DFT results

Crystal  Symmetry  Case  Functional  ΔHf (EF = E_VBM + Eg/2) [eV]
BiSnSbO6  P-31c  Sb vacancy, in the growth that favours it most  r2SCAN with HSE06 band edges  5.25
Tm4O7BCl  P21/c, no. 14  S substitutional on Cl, at the chemical potential limit most favorable to the defect  r2SCAN with HSE06 band edges  0.41